HISS predicts that intermetallic Pd$_4$Sn (space group Fdd2, #43) has a density of states within about 0.2 eV of the Fermi energy of 0.317 states/eV per atom.

PBEsol predicts that UOS (space group P4/nmm) (remark: doubtful) has a density of states within about 0.2 eV of the Fermi energy of 2.165 states/eV per atom and a spin polarisation of the electronic states near the Fermi level of 95.02 %.

r2SCAN gives the (10$\bar{1}$0) intermetallic U$_4$ReOsAl$_6$ surface (space group P$\bar{3}$m1, #164) (thickness t = 9.0 Å) a density of states within about 0.2 eV of the Fermi energy of 0.978 states/eV per atom, a spin polarisation of the electronic states near the Fermi level of 4.54 % and a highest spin moment of any atom of 1.784 μB.

HSE06 gives a (100)-oriented surface of calcium ruthenium copper silicide CaRuCuSi$_2$ (space group I$\bar{4}$m2, #119) (thickness t = 6.0 Å) a density of states within about 0.2 eV of the Fermi energy of 0.356 states/eV per atom.